Crystal  Space group  Case  experimental value  Functional  Remark  Result
hexagonal Mn3Ge  P63/mmc  +1.2% biaxial strain in the (11-20) plane  unstrained Mn3Ge (D0_19, P63/mmc): ordered moment = 2.4 μB (for Mn, 77 K, composition Mn3.4Ge)  PBEsol  -  density of states within about 0.2 eV of the Fermi level 1.251 states/eV per atom; spin polarisation near the Fermi level 47.23 %; largest spin moment on one atom 1.520 μB; energy relative to the unstrained cell 3.220 meV/atom; mean in-plane stress, positive in tension 4.023 GPa
Ba3SrAsSe2I  Pm  -  -  PBEsol  doubtful: the gap is so narrow that the bands may be inverted  electron effective mass 0.32 m_e